DFT results

According to HISS, HfIrIn5 [P4/mmm] has an elastic constant C33 of 157.5 GPa, an elastic constant C44 of 32.41 GPa, a Poisson's ratio (Hill) of 0.338, a polycrystalline longitudinal sound velocity of 3.855 km s⁻¹, a S-wave velocity of the polycrystalline material of 1.909 km s⁻¹ and a Debye temperature derived from elastic moduli of 229.8 K. According to HSE06+D3, CoSi4O10 [P4/ncc] has a volume of 13.3 Å3/atom. According to DFT-PBEsol, Ni6Cu5Al [Immm] (+2% uniaxial strain along [010]) has a volume of 11.0 Å3/atom. At the MVS level, KAu2PO4 [I-42m] (remark: doubtful: so small a gap may close between the k-points) shows a calculated electronic band gap of 0.08 eV. At the MACE-MPA-0 (machine-learned potential) level, ScGa2YN4 [Pmm2] shows a volume of 14.0 Å3/atom. According to DFT-r2SCAN, Sr2MgTe3 [P-3m1] (P3m1 order with 17% unlike pairs) has a ΔHf of -1.64 eV per atom. According to DFT-HSE06, ordered InP0.375Sb0.625 [Cm] (Cm order with 29% unlike pairs) (remark: doubtful: it includes the strain energy of another functional's geometry) has an E_rel (reference: Cm ordering, 54% unlike pairs) of 8.034 meV atom⁻¹. At the r²SCAN+rVV10 level, WInO4 [P-3m1] shows a calculated electronic band gap of 4.43 eV.